Calculated properties

Q: What does BLYP give for Al₃RhIr₂ (space group Cmmm)?
A: The computed band gap is 0.0 eV.

Task: estimate the DFT (PBEsol) result for Mg2CdPd3Zn2 (space group Immm).
Answer: lowest optical phonon at the zone centre (negative if imaginary) 83.55 cm⁻¹

Q: What does r2SCAN meta-GGA give for VTiHfSi₆ (space group Cm)?
A: The volume is 14 Å³/atom.

Q: What does r2SCAN meta-GGA give for CuGa3P2Te2 (space group P-4m2) (remark: without LO-TO splitting)?
A: The top optical phonon is 348 cm-1.

Task: estimate the TASK result for LaAgCdP2 (space group P3m1).
Answer: mean electron mass 0.47 m_e

Q: What does DFT (PBEsol) give for KLiPdCl6 (space group P312) (-0.8% biaxial strain in the (11-20) plane)?
A: The volume is 26 Å³/atom.

Q: What does r2SCAN+rVV10 give for LaCuAl3 (space group I4mm)?
A: The energy of formation is -0.5 eV/atom.

Task: estimate the DFT (PBEsol) result for Ga₂Ag₂PtPd₃ (space group I4mm).
Answer: energy of formation -0.4 eV/atom

Task: estimate the optB86b-vdW result for AgNiTi₄ (space group P4/mmm).
Answer: density of states within about 0.4 eV of the Fermi level 0.801 states/eV per atom

Task: estimate the DFT (PBEsol) result for Sc₃Rb₃TeSe₅ (space group Cm).
Answer: mean electronic relative permittivity 7.005 and long-wavelength refractive index (mean over directions) 2.647

Q: What does HSE06 hybrid DFT give for Fe2Al3 (space group P-3m1) (on the lattice of Fe2Ga3) (remark: without LO-TO splitting)?
A: The top optical phonon is 377 cm-1.

Task: estimate the DFT (PBEsol) result for CrHf₄ (space group I4/m).
Answer: bulk modulus 116 GPa